First-principles data

Formula	Symmetry	System	Theory	Remark	Result
AgTeO4	Cccm, orthorhombic	-	DFT (r2SCAN)	-	gap slope with pressure 9.8 meV/GPa; calculated gap slope with log volume -0.72 eV; calculated least direct gap slope with log volume -0.94 eV; log moment slope with log volume -0.09; hydrostatic bulk modulus 73.7 GPa
CrPaO4	Pbcn, orthorhombic	-	r2SCAN+U	-	sizes of spin moments (with spin-orbit coupling, Cr) 2.39 μB
Cs2CaMgAs2	P-4m2	-	r2SCAN+rVV10	-	field gradient Vzz (As) -11.5 ×10²¹ V/m²; field gradient's asymmetry (As) 0.68; quadrupole coupling size (As) 86.8 MHz; highest NQR line (As) 46.6 MHz
YInGa2Cl6	R3, rhombohedral	-	r2SCAN+rVV10	-	electron mass (in the ab plane) 2.2 m_e; electron mass (along c) 1.5 m_e
Ba2MgGa3Sn4	P-4m2, tetragonal	-	DFT (r2SCAN)	-	bulk modulus 44 GPa
RuTa2O7F	Cmmm	99Ru Mössbauer spectrum	DFT (r2SCAN)	-	isomer shift against Ru metal (Ru) 0.06 mm/s; quadrupole coupling (Ru) 0.78 mm/s; field gradient Vzz (Ru) 10.0 ×10²¹ V/m²; field gradient's asymmetry (Ru) 0.95
Ca2Pt3	Cmce, orthorhombic	-	DFT (r2SCAN)	-	calculated band gap with spin-orbit coupling 0.00 eV
Sr3Zn2O4Cl2	I4/mmm	-	DFT (r2SCAN)	-	mean Bader basin volume (Sr) 16.5 Å³; mean Bader basin volume (Zn) 10.8 Å³; mean Bader basin volume (O) 13.5 Å³; mean Bader basin volume (Cl) 28.2 Å³
ordered Ba1.5Sr0.5Mg	P4mm, tetragonal	-	DFT (r2SCAN)	-	bulk modulus 13 GPa
Fe5O(PO4)3	P2_1/m, monoclinic	-	hybrid DFT (HSE06)	-	calculated least direct gap 1.67 eV
Mg3MnNi8	R3m, rhombohedral	-	DFT (r2SCAN)	metallic, and in good metals electrons carry most of the heat	bulk over shear modulus 1.96; longitudinal sound speed 6.05 km/s; transverse sound speed 3.34 km/s; mean sound speed 3.72 km/s; Debye temperature 476 K; minimum lattice thermal conductivity 1.3 W/(m K)
NaBa2AcSe4	P2/m	-	r2SCAN+rVV10 shifted to the HSE06 gap	-	refractive index at long wavelengths 2.24; electronic permittivity 5.03; refractive index at 589 nm 2.39; birefringence at long wavelengths 0.054; birefringence at 589 nm 0.065; onset of direct absorption at 1 per μm 2.90 eV
perovskite MnVO3	Pnma, orthorhombic	-	r2SCAN+U	-	electrons per atom (filled shells, Mn 3d) 5.2; band centre from the valence band top (filled shells, Mn 3d) -2.76 eV; electrons per atom (filled shells, V 3d) 3.0; band centre from the valence band top (filled shells, V 3d) -3.70 eV; electrons per atom (filled shells, O 2p) 5.0; band centre from the valence band top (filled shells, O 2p) -4.10 eV
SrFe2P2	I4/mmm, tetragonal	-	DFT (r2SCAN)	-	mean Bader charge (Sr) 1.44 e; mean Bader charge (Fe) 0.49 e; mean Bader charge (P) -1.21 e
LaYZn2Ge2	P6_3/mmc, hexagonal	-	DFT (r2SCAN)	-	nearest neighbours (Zn–Ge) 2.47 Å; nearest neighbours (Y–Ge) 3.07 Å; nearest neighbours (La–Zn) 3.14 Å
Ni6AlGe	P4/mmm, tetragonal	-	DFT (r2SCAN)	-	bulk modulus 209 GPa
Ca2ZnAl	P4/mmm, tetragonal	-	DFT (r2SCAN)	-	reflectance (450 nm) 59 %; reflectance (550 nm) 56 %; reflectance (633 nm) 52 %; reflectance (650 nm) 53 %
BaMg2Sn2	I4/mmm, tetragonal	-	DFT (r2SCAN)	-	volume 29.6 Å³/atom
TiF4	C2/c	-	hybrid DFT (HSE06)	-	calculated least direct gap 7.30 eV; calculated band gap with spin-orbit coupling 7.25 eV
K2SnCl6	P21/c	-	hybrid DFT (HSE06)	-	calculated least direct gap 4.13 eV; calculated band gap with spin-orbit coupling 4.12 eV; calculated least direct gap with spin-orbit coupling 4.12 eV
Ca2Ni15Cu2	R-3m, rhombohedral	-	DFT (r2SCAN)	-	mean Bader basin volume (Ca) 12.1 Å³; mean Bader basin volume (Ni) 12.6 Å³; mean Bader basin volume (Cu) 11.6 Å³
Mg2Ir3Zn3	Amm2, orthorhombic	-	DFT (r2SCAN)	-	shear modulus 62.2 GPa; Young's modulus 165 GPa; Poisson ratio 0.32; density 11.5 g/cm³; hydrostatic bulk modulus 155 GPa; universal anisotropy index 0.20
Li2MnF4	P4322	-	r2SCAN+U	-	hole mass (in the ab plane) 14 m_e; hole mass (along c) 32 m_e
K2SeO4	Fddd, orthorhombic	-	DFT (r2SCAN)	-	field gradient Vzz (K) -1.95 ×10²¹ V/m²; field gradient's asymmetry (K) 0.62; quadrupole coupling size (K) 2.84 MHz; highest NQR line (K) 1.51 MHz; field gradient Vzz (Se) 0.76 ×10²¹ V/m²; field gradient's asymmetry (Se) 0.33